Computed values

monoclinic ScGaAl<sub>8</sub>N<sub>10</sub> (space group Cm, monoclinic); PET-MAD-S 1.6 (machine-learned potential); shear modulus (Hill average) 114.0 GPa; Young's modulus (Hill average) 284.8 GPa; highest zone-centre vibration of the computed cell 801.4 cm⁻¹; energy of mixing from GaAl4N5 and ScAl4N5 in the Imm2 structure 5.209 meV/atom; Poisson's ratio (Hill average) 0.249; longitudinal speed of sound in a polycrystal 9.756 km/s
monoclinic Zr<sub>2</sub>TaNb<sub>2</sub>Fe (space group C2/m, monoclinic); MACE-MPA-0 (machine-learned potential); shear modulus (Hill average) 47.73 GPa; Young's modulus (Hill average) 128.7 GPa; highest zone-centre vibration of the computed cell 194.2 cm⁻¹; energy of mixing from Zr2Nb3Fe and Zr2Ta3Fe in the R-3m structure 1.383 meV/atom; Poisson's ratio (Hill average) 0.348; longitudinal speed of sound in a polycrystal 4.772 km/s
trigonal La<sub>2</sub>Pd<sub>6</sub>Al (space group P-3m1, trigonal); SevenNet-l3i5 (machine-learned potential); shear modulus (Hill average) 24.60 GPa; Young's modulus (Hill average) 68.58 GPa; elastic constant C11 156.1 GPa; elastic constant C12 88.87 GPa; elastic constant C13 88.67 GPa; elastic constant C33 129.6 GPa
Hf6CN5 (space group C2/m); MACE-MPA-0 (machine-learned potential); shear modulus (Hill average) 150.9 GPa; Young's modulus (Hill average) 383.4 GPa; Poisson's ratio (Hill average) 0.271; longitudinal speed of sound in a polycrystal 5.940 km/s; transverse speed of sound in a polycrystal 3.332 km/s; elastic Debye temperature 485.8 K